According to r2SCAN+rVV10, the reaction Mo(CO)6 → Mo(CO)5* + CO at a full inhibitor layer of acetic acid (bound by AcOH + NH2* → C2H3O2* + NH3; 4.3 per nm²) on amorphous Si3N4 surface with 4.3 NH2 nm⁻² and 4.3 NH nm⁻² (A = 1.16 nm² per cell) (remark: one patch of a glass that a learned potential made; the slab has a lower form) has a Bader charge of the reacting N atom at the transition state of -1.93 e, a Bader charge of the reacting Mo atom at the transition state of 1.41 e and a Bader charge of the reacting C atom at the transition state of 1.18 e.